DFT results

4H-silicon carbide, interstitial gold, 4H, q = +1, n_def = 1×10²⁰ cm⁻³, without phonon-carrier scattering, isotropic average
functional: r²SCAN + T-matrix and Boltzmann transport
remark: this method missed its lab check on dopants that give free carriers; the defect's scattering is probably a little low; rough, as a distortion around the defect is nearly unstable; its structure depends on the supercell's size
κ_L reduction at room temperature: 77 %
excess thermal resistivity at room temperature: 7.8 m K/kW